Computed values

| formula | space group | system | theory | remark | result |
|---|---|---|---|---|---|
| ZnCo3Te4O12 | P-1 | - | r2SCAN meta-GGA | not the ground state | calculated VBM–CBM gap 1.48 eV |
| (100)-oriented orthorhombic MgSrSi surface | #62 | 15.5-Å-thick slab | r2SCAN meta-GGA | - | ionization potential 4.28 eV |
| MgZn4S3Te2 | Cm | neutral Te vacancy (next to 3 Mg and 1 Zn), 30-atom cell, from the pure elements | SCAN+rVV10 | doubtful: it includes the strain energy of another functional's geometry | formation energy 2.12 eV |
| Ti2Ni3PdSi2Ge2 | C2 | - | r2SCAN meta-GGA | - | volume 13.9 Å3/atom |
| rhombohedral Al4PAs3 | #160 | - | HSE06@PBE | - | calculated width of the largest electronic gap close to EF 2.055 eV; calculated ε(lowest unoccupied) − ε(highest occupied) 2.055 eV |
| (110)-oriented tetragonal Al2CS surface | #122 | 5.3-Å-thick slab | r2SCAN+D3(BJ) | - | ionization potential 5.26 eV |
| tetragonal AlGaAu2Y | #129 | neutral missing Au atom (4-fold site), 30-atom supercell | r2SCAN+SOC | - | D(E) averaged from about 0.4 eV below to about 0.4 eV above EF 0.444 states/eV per atom |
| rhombohedral AlCuAg2Sc4 | #166 | neutral missing Sc atom (8-fold site), 32-atom supercell | r2SCAN meta-GGA | - | D(E) averaged from about 0.4 eV below to about 0.4 eV above EF 0.747 states/eV per atom |
| cubic ZnNiCoTi | #216 | substitutional Ir on the Co site, 1 of 8 replaced | DFT (PBEsol) | - | substitution energy -0.56 eV |
| WPt2Ni2 | C2/m | - | SevenNet-0 (machine-learned potential) | doubtful: it relaxed to a cell whose proportions differ from the given one's by over 8% | bulk elastic modulus 254 GPa |
| (100)-oriented monoclinic NiRu4Si5 surface | #12 | 11.7-Å-thick slab | HSE06 hybrid DFT | - | vacuum work function 4.96 eV |
| cubic Co21Mn2B6 | #225 | substitutional C on the B site, 1 of 6 replaced | r2SCAN meta-GGA | - | D(E) averaged from about 0.4 eV below to about 0.4 eV above EF 0.900 states/eV per atom; spin polarisation in the vicinity of the Fermi level -53.58 %; net spin magnetization integrated over the cell 36.68 Bohr magnetons; maximum local spin moment 3.595 Bohr magnetons |
| SrYZn2Ga2 | P-3m1 | - | DFT (PBEsol) | - | elastic modulus C33 75.24 GPa; elastic modulus C44 32.65 GPa; Poisson's ratio νH in the Hill approximation 0.207; polycrystalline longitudinal elastic wave velocity vl 4.440 km/s; vt (polycrystal) 2.699 km/s; Debye temperature ΘD from the average sound velocity 318.4 K |
| RbScO2 | I-42d | (110) surface, 10.5 Å film | HSE06 hybrid DFT | - | electron affinity χ 1.22 eV |
| cubic Ga3AlRh4Li8 | #215 | substitutional Hg on the Ga site, 1 of 6 replaced | AM05 | doubtful: it includes the strain energy of another functional's geometry | substitution energy 0.94 eV |
| Sc2Ir | Fd-3m | Ti substituting for Sc (6-fold site), 1 in 16 | r2SCAN meta-GGA | - | D(E) averaged from about 0.4 eV below to about 0.4 eV above EF 0.786 states/eV per atom |
| orthorhombic WOF3 | #63 | free-standing 2D crystal, 1 monolayer | HSEsol | - | D(E) averaged from about 0.2 eV below to about 0.2 eV above EF 0.466 states/eV per atom |
| tetragonal Ga5Cu | #140 | substitutional Ni on the Cu site, 1 of 4 replaced | SevenNet-l3i5 (machine-learned potential) | - | substitution energy -0.76 eV |
| cubic AlPtMnTi | #216 | - | r2SCAN meta-GGA | - | unit-cell edge length a 6.014 Å |
| (110)-oriented tetragonal Ga3Ni2Co surface | #123 | 8.0-Å-thick slab | DFT (PBEsol) | - | γ_surf 1.44 J/m2 |
| orthorhombic Cu3Sr2O5 | #65 | substitutional As on the Cu site (site 1 of 2), 1 of 12 replaced | DFT-LDA | - | D(E) averaged from about 0.4 eV below to about 0.4 eV above EF 0.238 states/eV per atom |
| orthorhombic Pt8Ba4As3P | #21 | - | r2SCAN+D3(BJ) | - | ΔHf -0.88 eV/atom |
| rhombohedral CuSc4YS8 | #160 | substitutional Br on the S site (next to 1 Cu and 3 Sc), 1 of 16 replaced | MACE-MPA-0 (machine-learned potential) | - | substitution energy 0.03 eV |
| (110)-oriented cubic GaRh2Mn surface | #225 | 10.6-Å-thick slab | WC | - | calculated VBM–CBM gap 0.00 eV |